formula & symmetry & theory & E_form [eV per atom] \\
\hline
Ti3Se & Cmcm, no. 63 & HSE06 hybrid DFT & -0.7 \\